When a neutral missing Si atom (VSi) (6-fold site) in GeSi$_2$N$_4$ in Imma (supercell of 28 atoms) is calculated with GGA-PBEsol, the mean outward shift of the defect site's first shell of neighbours is 0.184 Å and the largest shift of a host atom is 0.265 Å.

We ran GGA-PBE on a neutral missing Ge atom (VGe) in Sn$_3$GeSi$_2$ in P3m1 (supercell of 24 atoms) and found that its mean outward shift of the defect site's first shell of neighbours is -0.446 Å and its largest shift of a host atom is 0.774 Å.

We ran r²SCAN on a neutral missing Si atom (VSi) in chalcopyrite beryllium silicon nitride (supercell of 32 atoms) and found that its mean outward shift of the defect site's first shell of neighbours is 0.626 Å and its largest shift of a host atom is 0.653 Å.

When a neutral Te-on-Sb antisite (TeSb) (site 1 of 3) in BiSb$_3$SeTe$_5$ in Cm (supercell of 30 atoms) is calculated with PBE+D3(BJ), the mean outward shift of the defect site's first shell of neighbours is 0.027 Å and the largest shift of a host atom is 0.162 Å.

When a neutral Ge vacancy in RuPd2NiGe2 in P-4m2 (24-atom cell) is calculated with GGA-PBEsol, the mean outward shift of the defect site's first shell of neighbours is -0.065 Å and the largest shift of a host atom is 0.469 Å.

When a neutral missing Ti atom (VTi) in TiMoSi$_4$ in P2/c (supercell of 24 atoms) is calculated with r²SCAN, the mean outward shift of the defect site's first shell of neighbours is -0.055 Å and the largest shift of a host atom is 0.190 Å.

When a neutral missing N atom (VN) (site 3 of 4) in Ge$_3$Si$_3$N$_8$ in Imm2 (supercell of 28 atoms) is calculated with GGA-PBE, the mean outward shift of the defect site's first shell of neighbours is 0.008 Å and the largest shift of a host atom is 0.164 Å.

We ran GGA-PBEsol on a neutral missing Si atom (VSi) (site 1 of 4) in ZrTiSi$_4$ in Amm2 (supercell of 30 atoms) and found that its mean outward shift of the defect site's first shell of neighbours is -0.040 Å and its largest shift of a host atom is 0.251 Å.

When a neutral O vacancy in ilmenite-type MgGeO3 in R-3 (40-atom cell) is calculated with GGA-PBEsol, the mean outward shift of the defect site's first shell of neighbours is 0.001 Å and the largest shift of a host atom is 0.292 Å.

We ran GGA-PBEsol on a neutral missing Zn atom (Va$_\text{Zn}$) in zinc metavanadate (ZnV$_2$O$_6$) in C2 (supercell of 36 atoms) and found that its mean outward shift of the defect site's first shell of neighbours is 0.162 Å and its largest shift of a host atom is 0.586 Å.

We ran GGA-PBEsol on a neutral missing Si atom (VSi) (site 2 of 2) in SnSi$_4$Ge$_5$ in Cm (supercell of 30 atoms) and found that its mean outward shift of the defect site's first shell of neighbours is -0.352 Å and its largest shift of a host atom is 0.657 Å.

We ran DFT-LDA on a neutral S vacancy (site 2 of 5) in Cd7S5Te2 in R3m (42-atom cell) and found that its mean outward shift of the defect site's first shell of neighbours is -0.382 Å and its largest shift of a host atom is 0.988 Å.

When a neutral missing Se atom (VSe) (site 4 of 4) in MoWS$_2$Se$_2$ in P3m1 (supercell of 36 atoms) is calculated with r²SCAN+D3(BJ), the mean outward shift of the defect site's first shell of neighbours is -0.032 Å and the largest shift of a host atom is 0.046 Å.

We ran GGA-PBEsol on a neutral missing Sn atom (VSn) (site 5 of 5) in Sn$_5$Si in P$\bar{3}$m1 (supercell of 36 atoms) and found that its mean outward shift of the defect site's first shell of neighbours is -0.651 Å and its largest shift of a host atom is 0.725 Å.

We ran r²SCAN on a neutral missing O atom (VO) (site 1 of 3) in HfTi$_3$O$_8$ in C222 (supercell of 36 atoms) and found that its mean outward shift of the defect site's first shell of neighbours is 0.007 Å and its largest shift of a host atom is 0.125 Å.

We ran GGA-PBEsol on a neutral missing O atom (VO) in stishovite (silicon(IV) oxide) in P4$_2$/mnm (supercell of 24 atoms) and found that its mean outward shift of the defect site's first shell of neighbours is -0.049 Å and its largest shift of a host atom is 0.081 Å.